PdIn (Pm-3m) was studied in r²SCAN, where its volume equals 17 Å³ per atom. Within r²SCAN, ZrCu4Zn (F-43m) is found to have a volume of 14 Å³ per atom. Within r2SCANh, CsMg2Se2Br (Pmc2_1) is found to have a calculated band gap of 3.9 eV. PrIr2B2 (Fddd) was studied in GGA-PBE, where its density equals 11.87 g/cm³ and its states at Fermi level equals 0.44 per eV per atom. Within r2SCAN+rVV10, Na3Tl2Bi3 (Cmcm) is found to have a density of 7.42 g/cm³, a cohesive energy of 2.19 eV/atom and a states at Fermi level of 0.259 per eV per atom. Within GGA-PBEsol, NiTiS2 (P3m1) (remark: metallic, and in good metals electrons carry most of the heat) is found to have a Debye mean of the sound speeds of 4.00 km/s, a highest sound speed in any direction of 7.16 km/s, a lowest sound speed in any direction of 3.06 km/s, an acoustic impedance of a polycrystal of 32.2 MRayl and a least lattice thermal conductivity at 300 K by Cahill's model of 1.07 W/(m K). Pt3Te2Se4 (C2/m) was studied in r2SCAN, from the Fermi surface, where its mean plasma frequency equals 2.79 eV. Within GGA-PBE, MgCoAl2 (P42/mnm) is found to have an energy of formation of -0.3 eV per atom. Within r²SCAN, LiLa4AuO8 (Cmmm) is found to have a net moment of 0.0 μB per atom. LiCuFe2TeS3 (P2221) was studied in PBE, unrelaxed, where its mean altermagnetic splitting in PBE equals 0.070 eV, its largest altermagnetic splitting in PBE equals 0.33 eV, its spin polarisation of a current along its best direction in PBE equals 7 % and its largest site moment in PBE equals 3.07 μB. (P4N4Br8)(Br2)2 (P-1) was studied in r2SCAN+D4, where its energy of formation equals -0.3 eV per atom. Within r2SCAN fit to orders, MnCr2Se4 (Fd-3m) (transition: Curie) is found to have a mean-field Curie temperature by the fit to orders of 302 K, a Curie-Weiss temperature by the fit to orders of 221 K and a magnon bandwidth by the fit to orders of 84 meV. Within an optimally tuned hybrid (PBE-based), Tl2InBr3 (Cmcm) is found to have a tuned share of exact exchange at short range of 37.7 % and a spread of the Wannier function that it's tuned on of 2.45 Å². Within GGA-PBE, LaIr2Si2 (I4/mmm) is found to have a shear modulus of 99.6 GPa and a Young's modulus of 244 GPa. Ti2Co4CdSn (R-3m) was studied in GGA-PBEsol, where its net moment equals 0.3 μB per atom. Within r²SCAN, RbNb2O4 (Pmm2) is found to have a net moment of 0.0 μB per atom.